Calculated properties

| crystal | symmetry | system | method | remark | result |
|---|---|---|---|---|---|
| amorphous Si3N4 bearing fluorine and NH in a rearranged geometry | - | one impact of a neutral 25 eV Ar atom, incident along the normal, on a line that passes 0.33 Å from H 1.0 Å below the top and 0.78 Å from N 1.8 Å below the top, slab at 0 K, at the moment of the greatest force on the projectile | PBEsol on r2SCAN geometries | not checked against measurements; one trajectory, not a mean; a learned potential made the glass | potential energy (relative to the slab at rest and the projectile far away) 7.47 eV |
| gaseous HNEt2 | - | name: diethylamine | ωB97M-V//ωB97X-D3(BJ) | - | change in the cation's energy on relaxing from the neutral's geometry -0.69 eV |
| isolated neutral H–Pt diatomic system | - | lowest electronic state found, the interaction energy over the bare nuclei's repulsion | scalar-relativistic r2SCAN | not checked against measurements; lacks spin-orbit coupling, which matters here | screening function (0.45 Å apart) 0.0724; screening function (0.5 Å apart) 0.0584; screening function (0.6 Å apart) 0.0378; screening function (0.7 Å apart) 0.0241; screening function (0.8 Å apart) 0.0148; screening function (0.9 Å apart) 0.00825 |
| OH-terminated amorphous HfO2 (6.7 OH nm⁻²) | - | reaction O-H* + MoO2Cl2 → O-MoO2Cl* + HCl at a full inhibitor layer of butylphosphonic acid (bound by BuPO3H2 + OH* → PC4H10O3* + H2O; 3.3 per nm²), less one molecule per cell,, 1.19 nm² cell | rev-vdW-DF2//r2SCAN+rVV10 | not checked against measurements; one patch of a glass that a learned potential made | transition-state energy (relative to the separated reactants) -0.01 eV; activation barrier (from the adsorbed state) 0.82 eV; shift of the transition-state energy by the inhibitor (inhibited less uninhibited surface, each at its best site) 0.80 eV; reaction energy (from the separated reactants to the adsorbed products) -0.30 eV; reaction energy (from the separated reactants to the separated products) -0.29 eV |
| Ni2Al3 | P-3m1 | carbon trapped by the nickel vacancy, C next to 4 Al, including the vacancy's formation, C taken from diamond, removed Ni referred to the pure element | r2SCAN+rVV10 on rescaled r2SCAN geometries | not checked against measurements | solution energy (without zero-point energy) 3.93 eV |
| substitutional Ru impurity at a lattice site 5.2 Å beneath the (110) surface of Rh | - | - | r2SCAN+rVV10 on rescaled rev-vdW-DF2 geometries | the same calculation in rev-vdW-DF2 missed its lab check on pure metals | substitution energy (Ru taken from solid Ru, Rh returned to solid Rh) 0.04 eV |
| clean Mo(110) surface | - | Mo(C6H6)2 adsorbed on a full inhibitor layer of aniline (bound by aniline → C6H6N* + ½ H2; 2.6 per nm²), 1.54 nm² cell | r2SCAN+rVV10 | not checked against measurements; a structure isn't fully relaxed | molecular adsorption energy (negative if bound) -0.65 eV |
| HfAg | P4/nmm | r2SCAN structure | r2SCAN + Boltzmann transport with a constant mean free path | this method missed its lab check; a component's sign depends on the scattering that is assumed | ordinary weak-field Hall coefficient at 295 K (negative if electron-like) (field along a) 1.71 ×10⁻¹⁰ m³/C; ordinary weak-field Hall coefficient at 295 K (negative if electron-like) (field along c) 0.066 ×10⁻¹⁰ m³/C; ordinary weak-field Hall coefficient at 295 K (negative if electron-like) (averaged over directions) 1.16 ×10⁻¹⁰ m³/C |